* trigonal WMoSSe₃ (P3m1): PBE+D3(BJ) formation energy -0.72 eV per atom
* orthorhombic SnReS₂Te₂ (Imm2): DFT-r2SCAN lattice constant a 6.919 Å, lattice constant b 8.489 Å, lattice constant c 11.44 Å, density 6.174 g/cm³, mean distance to the nearest neighbour 2.535 Å, shortest distance from Te to its first shell of neighbours 2.750 Å
* rhombohedral calcium strontium fluoride (CaSrF₄) (R3̄m): DFT-r2SCAN calculated smallest direct gap 7.878 eV
* orthorhombic Fe₂CoNi intermetallic (Cmmm): MACE-MPA-0 (machine-learned potential) bulk modulus 152 GPa